4H-SiC slab with SiO2-covered polar surfaces, C atom (bonded to 3 Si at 1.78 to 1.79 Å; 0.0 Å from the defect's centre; 0.8 Å into the 4H-SiC from the interface at the C face (000-1) of 4H-SiC) at a C dangling bond (backed by three Si) (charge -1; 0.8 Å into the 4H-SiC from the interface at the C face (000-1) of 4H-SiC) in a stack; HSE06 ΔSCF (remark: atoms' shifts narrowly missed their lab check; one small model of the interface); core-level C 1s binding-energy shift (relative to the mean line inside the 4H-SiC without the defect): -2.24 eV
Si0.5Ge0.5(100)-(2×1), with one H on each dimer atom, C atom (in C2H6Ga; bonded to 3 H and Ga; one of 2 alike) of reacted GaMe3 (split into C2H6Ga (on Ge) and CH3 (on Si)), coverage 0.82 per nm²; HSE06 ΔSCF on r2SCAN+rVV10 geometries (remark: not checked against measurements; one random arrangement of the alloy; other products may be lower); core-level C 1s binding-energy shift (relative to C bonded to 3 H and Ga in gaseous GaMe3): -0.93 eV
OH-terminated α-cristobalite SiO2(101) bearing 4.9 single Si–OH groups per square nanometer, C atom (in a molecule with no bond to the surface; bonded to H and 2 C) of intact adsorbed acetylacetone (enol), coverage 0.61 × 10¹⁴ cm⁻²; HSE06 ΔSCF on r2SCAN+rVV10 geometries (remark: not checked against measurements); core-level C 1s binding-energy shift (relative to C bonded to H and 2 C in gaseous Hacac): 0.18 eV
(2×2)-O_hcp/Ru(0001) at θ_O = 0.25, C atom (bonded to 2 O and C) of intact adsorbed EtCOOH, coverage 0.99 × 10¹⁴ cm⁻²; RPBE ΔSCF on r2SCAN+rVV10 geometries (remark: not checked against measurements); core-level C 1s binding-energy shift (relative to C bonded to 2 O and C in gaseous EtCOOH, after adding the adsorbate-free surface's work function): -2.29 eV
amorphous Si3N4 with NH2 and NH surface densities of 4.3 and 4.3 nm⁻², respectively, C atom (in C3H9Si; bonded to 3 H and Si; one of 3 alike) of the adsorbed product of the step N-H* + SiMe3(NMe2) → N-SiMe3* + HNMe2, coverage 0.86 × 10¹⁴ cm⁻²; r2SCAN ΔSCF on r2SCAN+rVV10 geometries (remark: not checked against measurements; one small patch, and a learned potential made the glass; the surface is metastable, as it has a lower form; the product may have lower forms); core-level C 1s binding-energy shift (relative to C bonded to 3 H and Si in gaseous SiMe3(NMe2)): -1.35 eV; initial-state part of the C 1s shift (relative to C bonded to 3 H and Si in gaseous SiMe3(NMe2)): -0.43 eV; final-state (screening) part of the C 1s shift (relative to C bonded to 3 H and Si in gaseous SiMe3(NMe2)): -0.92 eV
bare Ge(100) p(2×2) surface with tilted dimers, C atom (in C2H6N; bonded to 3 H and N; one of 2 alike) of the adsorbed product of the step SiMe3(NMe2) → SiMe3* + NMe2*, coverage 0.78 × 10¹⁴ cm⁻²; PBEsol ΔSCF on r2SCAN+rVV10 geometries (remark: not checked against measurements; the product may have lower forms); core-level C 1s binding-energy shift (relative to C bonded to 3 H and N in gaseous SiMe3(NMe2)): -1.38 eV
bare CoSi2(111), ending in a Si-Co-Si trilayer, C atom (in C2H5; bonded to 3 H and C) of reacted GaEt3 (split into C4H10Ga (on Co and Si) and C2H5 (on Si)), coverage 0.91 per nm²; r2SCAN ΔSCF on r2SCAN+rVV10 geometries (remark: not checked against measurements; other products may be lower); core-level C 1s binding-energy shift (relative to C bonded to 3 H and C in gaseous GaEt3, after adding the adsorbate-free surface's work function): -1.15 eV; initial-state part of the C 1s shift (relative to C bonded to 3 H and C in gaseous GaEt3, after adding the adsorbate-free surface's work function): 0.83 eV; final-state (screening) part of the C 1s shift (relative to C bonded to 3 H and C in gaseous GaEt3, after adding the adsorbate-free surface's work function): -1.98 eV
pristine RuAl (110) facet, C atom (bonded to 3 H and C; one of 2 alike) of intact adsorbed AlMe2(OiPr), coverage 1.00 × 10¹⁴ cm⁻²; RPBE ΔSCF on r2SCAN+rVV10 geometries (remark: not checked against measurements; at best metastable, as a reacted form is lower); core-level C 1s binding-energy shift (relative to C bonded to 3 H and C in gaseous AlMe2(OiPr), after adding the adsorbate-free surface's work function): -1.04 eV
Mo(110), with half a layer of O in threefold hollows (2×1), C atom (bonded to 3 H and N; one of 4 alike) of intact adsorbed SiMe2(NMe2)2, coverage 0.89 per nm²; PBEsol ΔSCF on r2SCAN+rVV10 geometries (remark: not checked against measurements); core-level C 1s binding-energy shift (relative to C bonded to 3 H and N in gaseous SiMe2(NMe2)2, after adding the adsorbate-free surface's work function): -0.57 eV
Si(100)(2×1) with 0.5 ML OH and 0.5 ML H paired on each dimer, with OH confined to one side of the row, C atom (bonded to 3 H and Al; one of 3 alike) of intact adsorbed AlMe3, coverage 0.85 × 10¹⁴ cm⁻²; r2SCAN ΔSCF on r2SCAN+rVV10 geometries (remark: not checked against measurements; at best metastable, as a reacted form is lower); core-level C 1s binding-energy shift (relative to C bonded to 3 H and Al in gaseous AlMe3): -2.28 eV; initial-state part of the C 1s shift (relative to C bonded to 3 H and Al in gaseous AlMe3): -0.72 eV; final-state (screening) part of the C 1s shift (relative to C bonded to 3 H and Al in gaseous AlMe3): -1.56 eV
InGaZnO4 (amorphous, 6.9 surface OH per nm²), C atom (in C5H8InO3; bonded to O and 2 C; one of 2 alike) of the adsorbed product of the step O-In(acac)2* + H2O → O-In(OH)(acac)* + Hacac (earlier: In(acac)3 binds at O-H and loses acac as Hacac), coverage 0.86 × 10¹⁴ cm⁻²; PBEsol ΔSCF on r2SCAN+rVV10 geometries (remark: not checked against measurements; one small patch, and a learned potential made the glass; the surface is metastable, as it has a lower form; the product may have lower forms); core-level C 1s binding-energy shift (relative to C bonded to O and 2 C in gaseous In(acac)3): -0.56 eV
hydroxylated hexagonal La2O3(0001), with 10.0 OH per nm², C atom (in CH3O3S; bonded to 3 H and S) of the adsorbed product of the step OH* + MeSO3H → O3SMe* + H2O, coverage 0.83 per nm²; r2SCAN ΔSCF on r2SCAN+rVV10 geometries (remark: not checked against measurements; one of several forms of this termination; the surface is metastable, as it has a lower form; the product may have lower forms; a little less sure, as it converged slowly); core-level C 1s binding-energy shift (relative to C bonded to 3 H and S in gaseous MeSO3H): -1.90 eV; final-state (screening) part of the C 1s shift (relative to C bonded to 3 H and S in gaseous MeSO3H): -1.11 eV
W(110) (clean surface), C atom (in CO; bonded to O, and to 3 W of the surface) of reacted tricarbonyl(2,3-dimethylbutadiene)ruthenium (split into C8H10O2Ru (on W) and CO (on W)), coverage 0.88 × 10¹⁴ cm⁻²; r2SCAN ΔSCF on r2SCAN+rVV10 geometries (remark: not checked against measurements; other products may be lower); core-level C 1s binding-energy shift (relative to C bonded to O and Ru in gaseous Ru(dmbd)(CO)3, after adding the adsorbate-free surface's work function): -2.84 eV; initial-state part of the C 1s shift (relative to C bonded to O and Ru in gaseous Ru(dmbd)(CO)3, after adding the adsorbate-free surface's work function): 0.20 eV; final-state (screening) part of the C 1s shift (relative to C bonded to O and Ru in gaseous Ru(dmbd)(CO)3, after adding the adsorbate-free surface's work function): -3.04 eV
hydroxylated α-Al2O3(0001), with 15.3 bridging OH per nm², C atom (in C9H21O3Ti; bonded to 3 H and C; one of 6 alike) of the adsorbed product of the step O-H* + Ti(OiPr)4 → O-Ti(OiPr)3* + iPrOH, coverage 0.73 per nm²; PBEsol ΔSCF on r2SCAN+rVV10 geometries (remark: not checked against measurements; the product may have lower forms); core-level C 1s binding-energy shift (relative to C bonded to 3 H and C in gaseous Ti(OiPr)4): -1.24 eV
monoclinic HfO2(001) hydroxylated to 7.6 bridged OH groups/nm², C atom (in C6H18N3Sn; bonded to 3 H and N; C-N 1.48 Å; one of 5 alike) of the adsorbed product of the step O-H* + Sn(NMe2)4 → O-Sn(NMe2)3* + HNMe2, coverage 0.95 × 10¹⁴ cm⁻²; PBEsol ΔSCF on r2SCAN+rVV10 geometries (remark: not checked against measurements; the product may have lower forms); core-level C 1s binding-energy shift (relative to C bonded to 3 H and N in gaseous Sn(NMe2)4): -0.82 eV
pristine TiN (100) facet, C atom (bonded to H, 2 C and Zr; one of 5 alike) of intact adsorbed ZrCp(NMe2)3, coverage 0.86 × 10¹⁴ cm⁻²; PBEsol ΔSCF on r2SCAN+rVV10 geometries (remark: not checked against measurements; the hole is probably overscreened in this small cell; a charge-transfer final state, so the main line may lie higher); core-level C 1s binding-energy shift (relative to C bonded to H, 2 C and Zr in gaseous ZrCp(NMe2)3, after adding the adsorbate-free surface's work function): -1.60 eV
Ir(111) with one fcc-bound O atom per four top-layer Ir atoms (2×2 periodicity), C atom (bonded to F, and to O and Ir of the surface) of intact adsorbed CF, coverage 0.98 × 10¹⁴ cm⁻²; RPBE ΔSCF on r2SCAN+rVV10 geometries (remark: not checked against measurements; at best metastable, as a reacted form is lower; a bond of the surface opens); core-level C 1s binding-energy shift (relative to C bonded to 4 H in gaseous CH4, after adding the adsorbate-free surface's work function): 1.68 eV